Calculated properties

formula & symmetry & case & functional & remark & result \\
\hline
Cl adatom on CH$_3$-precovered, Si-terminated NbSi$_2$(10$\bar{1}$2) (7.8 CH$_3$ per nm²) & - & 1.53 nm² cell & rev-vdW-DF2 & the surface itself rearranges; may include a further rebuilding of the surface & q$_{Bader}$(ads) -0.63 e; work function change upon adsorption, ΔΦ 0.07 eV; harmonic ν$_{max}$ of the adsorbate 219 cm⁻¹ \\
TaB$_2$ (tantalum diboride) & P6/mmm & one C atom captured by the Ta monovacancy, C next to 3 B, host B displaced off the lattice sites & r2SCAN+rVV10 on rescaled r2SCAN geometries & not checked against measurements; the real crystal is probably full of vacancies, unlike this ideal one & binding energy E$_b$ between the vacancy and the C interstitial (zero-point vibrations omitted, positive if binding is favourable) 1.03 eV; zero-point-corrected vacancy binding energy E$_{bind}$ of interstitial C (ZPE from r2SCAN, positive when binding is favorable) 1.04 eV \\
clean Ru(0001) surface & - & I atom (bonded to Ti, and to Ru of the surface; one of 2 alike) of intact adsorbed TiI4, coverage 0.99 per nm² & r2SCAN on r2SCAN+rVV10 geometries & partly dissociated, with a bond stretched by over 18%; at best metastable, as a reacted form is lower & atoms-in-molecules (AIM) charge on I in the ground state -0.44 e; net Bader charge of the core-ionized iodine atom, core-hole charge included -0.01 e; screening electrons gained by the adsorbate with the core hole (Bader count, which overstates charge transfer) 0.73 \\
unsupported 6-cation-layer (001) slab cleaved from ferroelectric o-Hf$_{0.5}$Zr$_{0.5}$O$_2$ (Pca21) & - & polar axis c, Hf and Zr in alternate planes, 1×2 cell, with 2 × (OH⁻ added on the positive face and H⁺ added on the negative face), doped with 2 Dy for Hf and 1 O vacancy per 53 Å² cell, dopants in the outermost cation layer at the polarization's negative face & r2SCAN+rVV10 & not checked against measurements; includes a lasting rearrangement of the host & layer-resolved mean bond-vector change on doping, cation layer 1 from the positive polar surface 0.00 Å; layer-resolved mean bond-vector change on doping, cation layer 2 from the positive polar surface 0.01 Å; layer-resolved mean bond-vector change on doping, cation layer 3 from the positive polar surface 0.02 Å; layer-resolved mean bond-vector change on doping, cation layer 4 from the positive polar surface 0.07 Å; layer-resolved mean bond-vector change on doping, cation layer 5 from the positive polar surface 0.29 Å; layer-resolved mean bond-vector change on doping, cation layer 6 from the positive polar surface 0.75 Å \\
C (carbon) & Fd$\bar{3}$m & S-Al pair ($\mathrm{S_{C}}$–$\mathrm{Al_{C}}$), in its lowest form at each charge & DD-r2SCAN & - & acceptor ionization energy (0/1-) 4.73 eV; dε(0/-1)/dP, referenced to the VBM 6 meV/GPa; pressure coefficient of the (0/-1) transition level relative to the conduction band, as depth below the CBM 0 meV/GPa \\
the aqueous cleavage of the Hf-N bond of HfF3-NH2 (a cluster model of the oxidised surface of a nitride of Hf) by OH⁻ & - & 3 further explicit waters, etchant at 1 mol/L, hydrolysis & ωB97M-V/SMD//B3LYP-D4 & this method missed its lab check; the metal has fewer neighbors than in many solids, so may react far more easily than its film; the metal may hold too few waters; ωB97M-V's barriers on metals are below measured ones & gas-phase electronic contribution to the activation free energy at 25 °C 54.8 kJ/mol; implicit solvation contribution to the free energy barrier at 25 °C -14.3 kJ/mol; ZPE part of the Gibbs barrier (25 °C) 3.0 kJ/mol; thermal enthalpy contribution to the Gibbs free energy of activation at 25 °C -3.7 kJ/mol; entropy term (-TΔS) of the free energy barrier at 25 °C 9.6 kJ/mol \\
dissociation of adsorbed CHCHCCH(O)CH$_2$CH$_2$CC into adsorbed CCHCCH(O)CH$_2$CH$_2$CC and H on Ir(100) & - & - & r2SCAN+rVV10//rev-vdW-DF2 & the same calculation in rev-vdW-DF2 missed its lab check & energy barrier for the surface reaction from the adsorbed initial state 0.99 eV \\
formation of IrH(Me-amd)(CH$_3$O)(CO) from Ir(Me-amd)(CO) and CH$_3$OH by gas-phase oxidative addition & - & Me-amd: N,N'-dimethylacetamidinate & r2SCAN-D4//ωB97X-D3(BJ) & the same calculation in ωB97M-V missed its lab check on transition metals' reaction enthalpies & ΔH of reaction at 298 K -152.3 kJ/mol \\
O-deficient site (V_O) with added N close to the a-HfO$_2$/a-SiO$_2$ interface & - & 1.5 Å into the amorphous SiO2 from interface 1 & HSE & one site in one model; not checked against measurements & detachment energy of nitrogen as a free atom, with the charge state staying at +1 4.54 eV; detachment energy of nitrogen as a free atom, with the charge state staying at 0 5.41 eV; E$_{bind}$ of N (isolated-atom reference, positive = stable against loss of the atom), E$_F$ at the amorphous HfO$_2$ VBM 0.65 eV; E$_b$(N) at E$_F$ = midgap of a-HfO$_2$ (vs. free N atom, E$_b$ > 0 means bound) 5.30 eV; detachment energy of nitrogen as a free atom when the Fermi level lies at the conduction band edge of amorphous HfO$_2$ 9.37 eV \\
bare Si(111), with adatoms and rest atoms (2×2) & - & reacted EtSH (split into C2H5S (on Si) and H (on Si)), coverage 0.65 per nm² & r2SCAN on r2SCAN+rVV10 geometries & the real surface's full reconstruction is left out; other products may be lower & vacuum-level shift upon adsorption (vs. the adsorbate-free surface) -0.18 eV \\
beta-Si$_3$N$_4$ (10$\bar{1}$0) (clean surface) & - & C atom (bonded to H and 2 C; one of 5 alike) of intact adsorbed aniline, coverage 0.76 per nm² & r2SCAN+rVV10 & at best metastable, as a reacted form is lower; a bond of the surface opens & bond distance R(C–H) 1.09 Å; length of the shortest carbon–carbon bond 1.38 Å; largest bonded C–C distance 1.39 Å; z coordinate relative to the highest non-hydrogen atom of the slab without adsorbate 2.5 Å \\
Ga7AlAs8 & F-43m & Au on Ga's site, an ordered alloy, on the 4a site with 4 As neighbours at a mean 2.46 Å & DD-RSH-CAM & may be too deep & zero-phonon transition energy for hole capture by the q = -2 defect 0.93 eV; Franck–Condon shift for hole capture at charge -2 0.12 eV; mean phonon energy E$_{ph}$ for capture of a hole by the -2 charge state 24 meV; lower limit of the Huang-Rhys parameter for hole capture at q = -2 5.1; classical barrier ΔE$_b$ for non-radiative hole capture in the -2 charge state 1.32 eV; emission peak energy for radiative hole capture in charge state -2 0.81 eV \\
polar orthorhombic hafnium(IV) oxide & Pca2$_1$ & Y-F pair ($\mathrm{Y_{Hf}}$–$\mathrm{F_{O}}$), charge +1, spin 1/2, on the O site with 3 Hf at a mean 2.10 Å, about C1 symmetry, nucleus: Hf with 7 O at 2.03 to 2.28 Å, 4.54 Å from the atom with the most spin & r2SCAN on HSE06 geometries & the electron may be partly the host's own; the isotropic part lacks core polarization & ¹⁷⁷Hf Fermi contact hyperfine interaction 1.78 MHz; dipolar ¹⁷⁷Hf hyperfine coupling constant T (A∥ = a$_{iso}$ + 2T) 2.02 MHz \\
4H-carborundum & - & Ga-B pair ($\mathrm{Ga_{Si}}$–$\mathrm{B_{C}}$), 4H polytype, charge -1, spin 1/2, on the hexagonal site of Si and the quasi-cubic site of C, about Cs symmetry, nucleus: C with 4 Si at 1.87 to 1.90 Å, 2.99 Å from the atom with the most spin, mean of 2 alike & HSE & - & isotropic HFCC for ¹³C 15.7 MHz; b(¹³C) (where A∥ = a + 2b) 5.45 MHz; Voronoi spin population of the atom 0.050 electrons; l = 0 projected spin population in the atom's PAW sphere 0.004 electrons; N$_p$↑ − N$_p$↓ in the atom's PAW sphere 0.029 electrons \\
the reaction cyclo[C(CH3)N(CH3)SiHN(CH3)]* → SiHN(C(CH3)(NCH3))(CH3)* on Ni/Si-terminated NiSi(010) (axes b < a < c) & - & - & rev-vdW-DF2 & not checked against measurements & ΔE$_{rxn}$ (species adsorbed separately) -0.07 eV \\
product adduct of the vapor-phase abstraction step NiCl$_2$ + GeH$_3$ → NiCl + GeH$_3$Cl & - & doublet & ωB97X-D3(BJ) & - & Ni–Cl distance (bond broken in the reaction) 2.37 Å; Mayer bond order (MBO) of the Ni–Cl bond cleaved during the reaction 0.39; r_Ge–Cl (bond formed during the reaction) 2.19 Å; Ge-Cl Mayer bond order (bond formed by the reaction) 0.82 \\